Simulation summary

| Formula | System | Method | Remark | Energy of the activated complex relative to the reactant in the gas phase [eV] |
|---|---|---|---|---|
| step Ru(acac)2(CO)2* → Ru(acac)2(CO)* + CO* on the (10-15) face of ruthenium precovered by 5.9 Si atoms per nm² | 1.69 nm² cell, acac: acetylacetonate | RPBE//rev-vdW-DF2 | - | 0.88 |
| the reaction Rh(EtCp)(chd)* → Rh(cyclo[C(CHCH3)CHCHCHCH])(chd)* + H* on Rh(211) precovered with 7.9 O per nm² | 1.78 nm² cell, chd: 1,3-cyclohexadiene | r²SCAN+rVV10//rev-vdW-DF2 | the same calculation in rev-vdW-DF2 missed its lab check on clean surfaces' barriers; the layer rearranges into a higher form than its reference, and a lower one may exist; the slab's lower magnetic state isn't used | -1.10 |
| N2O(ads) → NO(ads) + N(ads) on Mo(110) at a CH2CHCHCH2 precoverage of 1.8 nm⁻² | cell cross-section 1.12 nm^2 | RPBE//rev-vdW-DF2 | the layer has a lower arrangement that the search missed; the layer rearranges into a higher form than its reference, and a lower one may exist | -1.37 |
| reaction Ir(MeCp)(chd)* → Ir(chd)* + (MeCp)* on Ir(211) precovered with 7.7 CO per nm² | 1.82 nm² cell, chd: 1,3-cyclohexadiene | rev-vdW-DF2 | this method missed its lab check on clean surfaces' barriers; any barrier to entering the layer is left out | -1.57 |
| the reaction SiCl3OC(CH3)(CHC(CH3)(O))* → SiCl2OC(CH3)(CHC(CH3)(O))* + Cl* on Ni/Si-terminated NiSi(010) (axes b < a < c) | - | optB88-vdW//rev-vdW-DF2 | the same calculation in rev-vdW-DF2 missed its lab check | -1.80 |